Calculations on the screw-oriented perfect dislocation in gallium phosphide (F-43m, No. 216) (Burgers vector 1/2⟨110⟩, line along ⟨110⟩, core structure: shuffle set, in the middle of a six-membered ring, dipole array with cores 19 Å apart) with dielectric-dependent r2SCAN hybrid on r2SCAN geometries (remark: the same calculation in r2SCAN missed its lab check; the lowest core is split in two, so its energy depends on the cell) yield a core energy above that of the lowest structure in r2SCAN of 0.089 eV/Å.